Computed values

reduced-density amorphous InGaZnO₄ (ρ = 5.24 g cm⁻³), Ga atom (with a share of the trapped electrons; neighbours O at 1.85, 1.85 and 1.87 Å; nearest metal Zn at 2.55 Å; 1.63 Å from the defect) at an O vacancy (charge 0; the missing O was bonded to 1 Ga and 2 Zn; nearest metals Zn at 1.4 Å, Zn at 1.6 Å, Ga at 1.6 Å, Zn at 3.5 Å and Ga at 3.6 Å); r²SCAN ΔSCF (remark: not checked against measurements; a learned potential made the glass); Ga 2p chemical shift in binding energy, referenced to the average of all Ga sites in the defect-free film -0.59 eV